Simulation summary

In-Zn-O in the amorphous phase (In:Zn at. ratio 1:1), In atom (bonded to 6 O; 2.76 Å from the defect) at interstitial H (charge +1; as a hydroxyl; nearest metals Zn at 2.5 Å, Zn at 2.5 Å, Zn at 2.5 Å, In at 2.7 Å and In at 2.8 Å); HSE06 on r2SCAN geometries (remark: such values missed their lab check, which had only other elements; a learned potential made the glass; includes a lasting rearrangement of the glass); ¹¹⁵In quadrupolar coupling constant C_Q -111 MHz
Ni1 Si1 (Pnma, no. 62), at stoichiometry; r2SCAN + transition-state theory with r2SCAN vibrations (remark: this method missed its lab check on diffusion in compounds; a lower path may exist); a-axis diffusion activation volume of Ni for net transport, not tracer diffusion 0.69 atomic volumes